DFT results

Q: What does PBE0-D3(BJ) give for the gas-phase reaction Rh(hfac)(cod) + NH3 → Rh(NH2)(cod) + Hhfac (cod: 1,5-cyclooctadiene, hfac: hexafluoroacetylacetonato) (remark: not checked against measurements)?
A: The reaction enthalpy at 298 K is 196.0 kJ/mol and the reaction entropy at 298 K and 1 bar is 59 J/(mol K).

Task: estimate the optB88-vdW//rev-vdW-DF2 result for the reaction CHCHO* → HCO* + CH* on Co(0001) (remark: not checked against measurements).
Answer: reaction energy (each species adsorbed separately) 0.25 eV

Task: estimate the r2SCAN+rVV10 result for acetylacetone (enol) adsorbed on hydroxylated monoclinic HfO2(-111), with 2.3 terminal OH, 2.3 bridging OH and 2.3 H2O per nm² (0.76 intact molecules per nm²) (remark: at best metastable, as a reacted form is lower in r2SCAN+rVV10).
Answer: deformation energy of the surface 0.28 eV, deformation energy of the adsorbate 0.17 eV, interaction energy of the deformed adsorbate and surface -1.70 eV and nonlocal dispersion term of the adsorption energy -0.43 eV

Q: What does DFT-r2SCAN give for a Ga atom (neighbours O at 1.85, 1.88, 1.89 and 1.92 Å; nearest metal Zn at 2.77 Å; 2.91 Å from the defect) at an O vacancy (charge +2; the missing O was bonded to 1 In and 2 Ga; nearest metals In at 1.8 Å, Ga at 2.1 Å, Ga at 2.9 Å, Zn at 3.2 Å and Ga at 3.3 Å) in amorphous In-Ga-Zn oxide (In:Ga:Zn = 1:2:1) (remark: not checked against measurements; a learned potential made the glass; without the cell's charged background, about 0.2 eV higher per unit of positive charge; with the core hole its sign may differ)?
A: The initial-state Ga 1s binding-energy shift (relative to its element's mean in the defect-free film) is 0.24 eV and the initial-state Ga 1s binding-energy shift (relative to the same atom without the defect) is 0.65 eV.

Task: estimate the PBEsol on r2SCAN geometries result for interstitial Na in HfN in Fm-3m (remark: not checked against measurements).
Answer: solution energy (against bulk Na) 9.90 eV

Task: estimate the transition-state theory with Eckart tunneling on PW6B95-D3(BJ)//ωB97X-D3(BJ) result for the exchange reaction SiCl₄(g) + Zn(C₂H₅)₂(g) → SiCl₃CH₂CH₃(g) + Zn(C₂H₅)Cl(g) (remark: not checked against measurements).
Answer: log10 of the rate constant in cm³ molecule⁻¹ s⁻¹ (100 °C, high-pressure limit) -26.8, log10 of the rate constant in cm³ molecule⁻¹ s⁻¹ (200 °C, high-pressure limit) -24.4, log10 of the rate constant in cm³ molecule⁻¹ s⁻¹ (300 °C, high-pressure limit) -22.7 and log10 of the rate constant in cm³ molecule⁻¹ s⁻¹ (400 °C, high-pressure limit) -21.6

Task: estimate the optB88-vdW//r2SCAN+rVV10 result for the reaction N-H* + HfCp(OMe)3 → N-Hf(C5H5)(OMe)2* + MeOH (HfCp(OMe)3 = (cyclopentadienyl)trimethoxohafnium) at a full inhibitor layer of acetylacetone (enol) (bound by Hacac + NH2* → C5H7O2* + NH3; 3.4 per nm²), less one molecule per cell, on amorphous Si₃N₄ surface with 4.3 NH₂ nm⁻² and 4.3 NH nm⁻² (lateral cell area: 1.16 nm²) (remark: not checked against measurements; its edge-sharing tetrahedra may be unusually reactive; one patch of a glass that a learned potential made; the slab has a lower form).
Answer: transition-state energy (relative to the separated reactants) 0.76 eV, activation barrier (from the adsorbed state) 1.74 eV, shift of the transition-state energy by the inhibitor (inhibited less uninhibited surface, each at its best site) 1.39 eV, reaction energy (from the separated reactants to the adsorbed products) 0.38 eV and reaction energy (from the separated reactants to the separated products) 0.68 eV

Q: What does RPBE-D3//r2SCAN+rVV10 give for atomic O adsorbed on fluorinated bixbyite In2O3(111), with 10.1 F per nm² (coverage of 0.56 nm⁻²) (remark: not checked against measurements; one of several forms of this termination; a bond of the surface opens)?
A: The adsorption energy (negative if bound) is -1.60 eV and the adsorption energy (against half a free O2 molecule) is 1.30 eV.